DFT results

## TaPd3(0001) surface in P63/mmc, film thickness 11.5 Å
HSE03 results
remark: doubtful: it includes the strain energy of another functional's geometry
E_surf: 1.8 J m-2